{"formula": "amorphous Si₃N₄ with F and NH surface densities of 4.3 and 4.3 nm⁻², respectively", "case": "etch step (*N)2SiF2 + CH3F(g) → (*N)SiF3 + *N(CH3) (CH3F breaking the Si-N back bond; once the site has reacted with 1 HF), cleavage of the 1.72 Å bond of the Si initially coordinated by F at 1.58 and 1.58 Å and N at 1.72 and 1.74 Å, cell area 1.16 nm²", "xc": "r²SCAN+rVV10", "remark": "not checked against measurements; its edge-sharing tetrahedra may be unusually reactive; one patch of a glass that a learned potential made; one site of one small amorphous model; the surface is metastable, as it has a lower form", "reaction energy (from the separated reactants to the product) [eV]": -1.08}
{"formula": "lone molybdenum adatom on the graphene surface", "case": "unreacted with the surface", "xc": "rev-vdW-DF2", "remark": "the same calculation in r2SCAN+rVV10 missed its lab check", "binding energy against the free atom (positive if bound) [eV]": 0.39}
{"formula": "gas-phase reaction SiH3(NEtMe) → SiH2 + HNEtMe", "xc": "CCSD(T)//PBE0-D3(BJ)", "remark": "not checked against measurements", "reaction enthalpy at 298 K [kJ/mol]": 268.8}
{"formula": "layered hexagonal GaN (layers constrained to be planar) with 33.3% of all cations replaced by Sc, exclusively in alternate basal planes", "case": "Ga₃₂Sc₁₆N₄₈ cell at its equilibrium lattice parameters", "xc": "HSE06 on r²SCAN+rVV10 geometries", "remark": "not checked against measurements", "highest filled level relative to the wurtzite phase's (aligned at the anions) [eV]": 0.96, "lowest empty level relative to the wurtzite phase's (aligned at the anions) [eV]": -0.54}
{"formula": "the reaction IrO(cod)* → IrO* + cod* on Ir(111)", "case": "cod: 1,5-cyclooctadiene", "xc": "harmonic transition-state theory on optB88-vdW//rev-vdW-DF2", "remark": "the same calculation in rev-vdW-DF2 missed its lab check on barriers", "log10 of the forward rate constant in s⁻¹ (200 °C)": -3.8, "log10 of the forward rate constant in s⁻¹ (300 °C)": -0.6, "log10 of the forward rate constant in s⁻¹ (400 °C)": 1.7, "log10 of the backward rate constant in s⁻¹ (300 °C, per site at unit coverages)": 0.7}
{"formula": "a single Cu adatom on monolayer MoTe2", "xc": "rev-vdW-DF2", "remark": "the same calculation in r2SCAN+rVV10 missed its lab check on barriers", "hopping diffusion barrier in the easiest direction [eV]": 0.219}
{"formula": "iron–molybdenum neutral-atom pair in isolation", "case": "lowest-lying state found, measured from the free-atom dissociation limit", "xc": "scalar-relativistic PBE0", "remark": "not checked against measurements", "interaction energy (0.6 Å apart) [eV]": 978.1, "interaction energy (0.7 Å apart) [eV]": 527.8, "interaction energy (0.8 Å apart) [eV]": 291.0, "interaction energy (0.9 Å apart) [eV]": 166.3, "interaction energy (1 Å apart) [eV]": 97.11, "interaction energy (1.1 Å apart) [eV]": 56.78}
{"formula": "hexagonal 2H-MoS₂ (P63/mmc) with Mo sites 2% occupied by Ta (3.7×10²⁰ dopants/cm³)", "case": "layered bulk crystal, periodic neutral dopants, pristine r2SCAN+rVV10 cell, no SOC", "xc": "LAK on r²SCAN+rVV10 geometries", "remark": "the same calculation in HSE06 missed its lab check", "optical effective mass (undoped host with as many holes in rigid bands) [m_e]": 0.780, "unscreened plasma energy (undoped host with as many holes in rigid bands) [eV]": 0.808}
{"formula": "(100) face of silicon in the 2×1 reconstruction, with each dimer passivated by one NH₂ and one H and NH₂ confined to one side of the row", "case": "etch step (*Si)2(*SiH)Si(NH2) + HF(g) → (*Si)2SiF(NH2) + *SiH2 (HF breaking the Si-Si dimer bond), computational cell spanning 1.18 nm² in the surface plane", "xc": "r²SCAN+rVV10", "zero-point correction to the activation barrier (from the adsorbed state) [eV]": -0.18, "zero-point correction to the transition-state energy (relative to the separated reactants) [eV]": -0.08, "zero-point correction to the adsorption energy before reaction [eV]": 0.1, "zero-point correction to the reaction energy (from the separated reactants to the product) [eV]": 0.03}
{"formula": "non-crystalline In–Ga–Zn oxide with [In]:[Ga]:[Zn] = 10:1:1", "case": "In atom (bonded to 5 O; 3.71 Å from the defect) at interstitial H (charge -1; as H on metal; nearest metals In at 1.8 Å, In at 2.1 Å, Ga at 2.9 Å, In at 3.6 Å and In at 3.7 Å)", "xc": "DFT-r2SCAN", "remark": "not checked against measurements; a learned potential made the glass; usually not the lowest form at this charge; without the cell's charged background, about 0.2 eV higher per unit of positive charge; with the core hole its sign may differ", "initial-state In 1s binding-energy shift (relative to its element's mean in the defect-free film) [eV]": 0.09, "initial-state In 1s binding-energy shift (relative to the same atom without the defect) [eV]": 0.05}
{"formula": "gaseous Mo(NtBu)2H2", "case": "name: bis(tert-butylimido)dihydridomolybdenum", "xc": "r²SCAN-D4//ωB97X-D3(BJ)", "remark": "not checked against measurements", "vertical ionization energy [eV]": 8.46, "adiabatic ionization energy [eV]": 7.91, "vertical electron affinity [eV]": 0.70, "adiabatic electron affinity [eV]": 1.22, "anion vertical detachment energy [eV]": 1.70}
{"formula": "LiF(100) surface", "case": "reaction Li(NMe2)* → Li vacancy + Li(NMe2)(g) at a top Li atom (originally bonded to 5 F), simulation cell with a 1.18 nm² cross-section parallel to the surface", "xc": "RPBE//r²SCAN+rVV10", "remark": "not checked against measurements", "desorption energy of the etch product [eV]": 1.77}